Calculated properties

formula	case	functional	remark	result
low-density a-InGaZnO₄ (ρ = 5.24 g/cm³)	O atom (bonded to 3 In at 2.04 to 2.15 Å), quenched, defect-free, sample ID 8	r2SCAN with semicore states	such values missed their lab check; a learned potential made the glass	quadrupole coupling C_Q of ¹⁷O 5.18 MHz
amorphous indium zinc oxide with an atomic In:Zn ratio of 1:1	O atom (bonded to 1 In and 2 Zn; to 1 In and 3 Zn without the defect; 2.86 Å from the defect) at interstitial H (charge -1; as a hydroxyl; nearest metals In at 2.6 Å, In at 2.6 Å, Zn at 2.7 Å, In at 2.7 Å and Zn at 2.7 Å)	LAK on r2SCAN geometries	such values missed their lab check; a learned potential made the glass; the structure isn't a minimum in HSE06; it may ionize in a larger cell; metals trap two of the electrons, and in HSE06 such forms are almost never as stable as charge +1; includes a lasting rearrangement of the glass	quadrupole coupling C_Q of ¹⁷O 3.48 MHz
amorphous indium gallium oxide with an atomic In:Ga ratio of 1:1	O atom (bonded to 1 In and 2 Ga at 1.79 to 2.06 Å), quenched, defect-free, sample ID 2	LAK on r2SCAN geometries	such values missed their lab check; a learned potential made the glass	quadrupole coupling C_Q of ¹⁷O 4.55 MHz
amorphous indium zinc oxide with an atomic In:Zn ratio of 5:1	O atom (bonded to 3 In and 1 Zn at 2.07 to 2.42 Å), quenched, defect-free, sample ID 1	HSE06 on r2SCAN geometries	such values missed their lab check; a learned potential made the glass	quadrupole coupling C_Q of ¹⁷O 3.76 MHz
amorphous indium gallium oxide with an atomic In:Ga ratio of 2:1	O atom (bonded to 3 In and 1 Ga; 2.15 Å from the defect) at an O vacancy (charge 0; the missing O was bonded to 1 In and 2 Ga; nearest metals In at 1.7 Å, Ga at 1.8 Å, Ga at 2.5 Å, Ga at 3.3 Å and In at 3.4 Å)	DFT (r2SCAN)	such values missed their lab check; a learned potential made the glass; includes a lasting rearrangement of the glass; the sign means little, as η is near 1	quadrupole coupling C_Q of ¹⁷O 2.76 MHz; field-gradient asymmetry η 0.96
amorphous In-Ga-Zn oxide (In:Ga:Zn = 1:2:1)	O atom (bonded to 3 In at 2.07 to 2.12 Å), defect-free, quenched sample 1	HSE06 on r2SCAN geometries	such values missed their lab check; a learned potential made the glass	quadrupole coupling C_Q of ¹⁷O 5.32 MHz
amorphous In-Ga-Zn oxide (In:Ga:Zn = 4:2:3)	O atom (bonded to 1 In, 1 Ga and 1 Zn; 2.80 Å from the defect) at interstitial H (charge -1; as H on metal; nearest metals Zn at 1.7 Å, In at 2.0 Å, Ga at 2.5 Å, Zn at 3.0 Å and In at 3.1 Å)	HSE06 on r2SCAN geometries	such values missed their lab check; a learned potential made the glass; usually not the lowest form at this charge; includes a lasting rearrangement of the glass	quadrupole coupling C_Q of ¹⁷O 4.07 MHz
amorphous In-Ga-Zn oxide (In:Ga:Zn = 10:1:1)	O atom (bonded to 3 In and 1 Zn; 3.86 Å from the defect) at interstitial H (charge +1; as a hydroxyl; nearest metals In at 2.6 Å, In at 2.7 Å, In at 2.7 Å, Ga at 2.9 Å and In at 3.0 Å)	LAK on r2SCAN geometries	such values missed their lab check; a learned potential made the glass	quadrupole coupling C_Q of ¹⁷O -1.79 MHz